## Nb3Ti2Si3 [P63/mcm]
DFT-LDA results
remark: doubtful: it includes the strain energy of another functional's geometry
formation energy: -0.72 eV/atom